amorphous SiO2 with 4.1 OH/nm², bis(ethylcyclopentadienyl)ruthenium adsorbed on a full inhibitor layer of CF3COOH (bound by CF3COOH + OH* → C2O2F3* + H2O; 3.4 per nm²), surface cell area 1.45 nm² by transition-state theory on r²SCAN+rVV10 (remark: not checked against measurements; crowded by its periodic images; one patch of a glass that a learned potential made; the slab has a lower form; with estimated vibrations) => Arrhenius activation energy of molecular desorption at 250 °C 0.60 eV, log10 of the pre-exponential for desorption of the adsorbed molecule without reaction, in s⁻¹, at 250 °C 18.2, log10 of the rate coefficient for molecular desorption in s⁻¹ at 150 °C 11.0, log10 of the rate coefficient for molecular desorption in s⁻¹ at 250 °C 12.4
a free-standing (01-12) film of 8 cation layers cut from α (corundum, R-3c) Al2O3, indexed on a 4.8 × 4.8 × 13.0 Å cell, with 1 HCl taken up on each face per 24 Å² cell by one-shot HSE06 on r²SCAN+rVV10 orbitals and geometries (remark: not checked against measurements; sensitive to the arrangement of H) => ionization potential change ΔI compared with the bare slab (bulk valence band top to vacuum level, both faces averaged) 1.82 eV
the aqueous cleavage of the Si-C bond of Si(OH)3-CH2SiH3 (a cluster model of SiC or SiCO) by water, no further explicit waters, etchant at 1 mol/L, an alternative to the lowest path found, dissociative path by PBE0-D3(BJ)/SMD//B3LYP-D4 (remark: this method missed its lab check) => Gibbs free energy barrier at 25 °C (largest rise from the reactants or any preceding minimum) 202.7 kJ/mol
the aqueous cleavage of the Si-O bond of Si(CH3)2(OH)-OSiH3 (a cluster model of a low-k organosilicate) by acid hydrolysis with H3O⁺, 3 further explicit waters, etchant at 1 mol/L, associative path by r²SCAN-D4/SMD//B3LYP-D4 (remark: this method missed its lab check; probably too high, as the hydronium must stay beside the bond) => Gibbs free energy barrier at 25 °C (largest rise from the reactants or any preceding minimum) 100.5 kJ/mol, lg(k/s⁻¹) per bond from Eyring theory at 25 °C and c(etchant) = 1 mol/L -4.8
wurtzite GaN co-doped with Ca (16.7% of cation sites) and Ti (16.7% of cation sites), (0001) film, biaxial strain ε = -2%, one Ga32Ca8Ti8N48 quasirandom cell, no domain walls by r²SCAN+rVV10 => frozen-ion piezoelectric stress coefficient e33 -0.98 C/m², internal-strain part of the piezoelectric stress constant e33 1.74 C/m², clamped-ion elastic modulus C33 388 GPa
third transition state of the Si-N cleavage reaction in the aqueous etching of SiCN by HF (modeled with the Si(NH2)3-NHSi(CH3)3 cluster), 3 further explicit waters, etchant at 1 mol/L, associative path; at this point: H transfer by ωB97M-V/SMD//B3LYP-D4 => Wiberg bond order between the central Si and the leaving N 0.51, q_IAO(central Si) 1.76 e, leaving-nitrogen IAO charge -0.94 e
the reaction CH3CC* → CH2CC* + H* on Al/Ir-terminated IrAl(110) by harmonic transition-state theory on optB88-vdW//rev-vdW-DF2 (remark: the same calculation in rev-vdW-DF2 missed its lab check on barriers) => log10 of the rate constant of the forward reaction in s⁻¹ at 200 °C 3.2, log10 of the rate constant of the forward reaction in s⁻¹ at 300 °C 4.9, log10 of the rate constant of the forward reaction in s⁻¹ at 400 °C 6.1, log10(k_rev/s⁻¹) at 300 °C, per site at unit coverages 5.4
the aqueous cleavage of the Hf-O bond of Hf(OH)3-OTi(OH)3 (a cluster model of doped or mixed HfO2) by HF with H3O⁺, 3 further explicit waters, etchant at 1 mol/L, its parts already together, a path on which the metal first binds the new group by PBE0-D3(BJ)/SMD//B3LYP-D4 (remark: this method missed its lab check; no saddle was found, so a constrained structure stands in for it; includes the metal's uptake of water; the metal may hold too few waters; forms with a further bridge, which can be much lower, were left out) => free energy at 25 °C of the third activated complex (cleavage of the Hf-O bond) with the separated reactants taken as zero -50.4 kJ/mol
bare W(110) surface, reaction [C2H6N]* + Ru(EtCp)2 → EtCp* + [C2H6N]Ru(EtCp) (Ru(EtCp)2 = bis(ethylcyclopentadienyl)ruthenium) at a full inhibitor layer of bis(dimethylamino)dimethylsilane (bound by SiMe2(NMe2)2 → SiC4H12N* + C2H6N*; 1.3 per nm²), surface cell area 1.48 nm² by rev-vdW-DF2//r²SCAN+rVV10 (remark: not checked against measurements; from a constrained structure, not a true saddle) => apparent barrier (transition state vs. separated reactants) 4.19 eV, activation energy from the adsorbed state 4.82 eV
the gas-phase dissociation TeBr⁺ → Te + Br⁺ by ωB97M-V//ωB97X-D3(BJ) (remark: not checked against measurements) => dissociation energy at 0 K 5.13 eV
gaseous SeOF3, name: trifluorooxoselenium by binary-encounter-Bethe (BEB) theory on Hartree-Fock orbitals with an ωB97M-V threshold (remark: not checked against measurements) => Maxwell-averaged electron ionisation rate coefficient ⟨σv⟩ at Te = 2 eV 1.7e-17 m³/s, Maxwell-averaged electron ionisation rate coefficient ⟨σv⟩ at Te = 3 eV 2.5e-16 m³/s, Maxwell-averaged electron ionisation rate coefficient ⟨σv⟩ at Te = 5 eV 2.9e-15 m³/s, Maxwell-averaged electron ionisation rate coefficient ⟨σv⟩ at Te = 10 eV 2.5e-14 m³/s
free pair of neutral silicon and cadmium atoms, zero of energy at infinitely separated atoms, lowest electronic state obtained by scalar-relativistic PBE0 (remark: not checked against measurements) => interatomic potential at 1.8 Å 3.265 eV, interatomic potential at 2 Å 0.755 eV, interatomic potential at 2.2 Å -0.360 eV, interatomic potential at 2.4 Å -0.768 eV
rutile TiO2 with 1 Al for Ti and 1 interstitial H in 8 formula units, lowest arrangement found, (110) film clamped to the lattice of IrO2, space group P1, the ideal rutile cell's axes a ≤ b, single domain at 0 K and fixed strain by DFT (PBEsol) (remark: the same calculation in r2SCAN+rVV10 missed its lab check; the cell is polar, so this may be a frozen ferroelectric's response; undoped rutile TiO2 comes out much too soft) => orientationally averaged static dielectric constant 63.7, static relative permittivity along the film normal 78.6, static dielectric constant ε0 in the a direction 59.0, static dielectric constant along b 70.0, static permittivity parallel to the c axis 61.9
O on N's site in a stack of amorphous Ta2O5 between TiN(001) electrodes with 5.2 more O per nm², depth in electrode 4.3 Å (from interface 1), coordination 6 Ti, sheet density 8.6×10¹³ cm⁻² by HSE06 hybrid DFT (remark: one site in one model; only its sign was checked against measurements) => electron barrier shift (positive for an increase in effective work function) 0.00 eV
Ir(EtCp)(chd) adsorbed on Ir(211), chd: 1,3-cyclohexadiene by r²SCAN+rVV10//rev-vdW-DF2 (remark: the same calculation in rev-vdW-DF2 missed its lab check on binding energies) => free energy of adsorption with harmonic vibrational contributions at 200 °C and 10 Pa -4.23 eV, free energy of adsorption with harmonic vibrational contributions at 300 °C and 10 Pa -3.92 eV, free energy of adsorption with harmonic vibrational contributions at 400 °C and 10 Pa -3.60 eV
gas-phase DEA reaction NH2I + e⁻ → NH2⁻ + I by r²SCAN-D4//ωB97X-D3(BJ) (remark: not checked against measurements) => reaction threshold energy from thermochemistry at 0 K 1.17 eV